Ag2RbKCs2Sb2 in Pm; PBEsol; S-wave velocity of the polycrystalline material 1.184 km/s; θ_D from elastic constants 117.8 K